Simulation summary

r²SCAN-D4//ωB97X-D3(BJ) run on gas-phase ligand exchange GeCl4 + Al(N(CH3)2)3 → GeCl3N(CH3)2 + Al(N(CH3)2)2Cl (remark: not checked against measurements) finished: reaction enthalpy ΔH_r (298 K) = -51.8 kJ/mol